Calculated properties

When Pd at the coincidence interface of Ru(0001) with Ti-terminated TiN(111) (one solute atom per 1.01 nm², matched at 16:13 surface cells, rotated by 13.9°, TiN strained by 0.3% and 0.3%) is calculated with r2SCAN (remark: this method missed its lab check; an idealized interface, with no sites tried inside the TiN; the conductor would break within itself first), the Rice-Wang change in the work of separation per solute atom (negative if embrittling) (solute on the Ru fracture surface) is -0.22 eV and the change in the work of separation per area (solute on the Ru fracture surface) is -0.03 J/m².
We ran RPBE on Ti substituting for Mo at the coincidence interface of tetragonal MoSi2(110) with Ti-terminated TiN(111) (interfacial solute density of one atom per 0.71 nm², 4:9 surface cells in coincidence at 0.1°, TiN side strained by 0.9% and 0.6%) (remark: the same calculation in r2SCAN missed its lab check; an idealized interface, with no sites tried inside the TiN; the conductor would break within itself first) and found that its Rice-Wang change in the work of separation per solute atom (negative if embrittling) (solute on the TiN fracture surface) is 2.03 eV.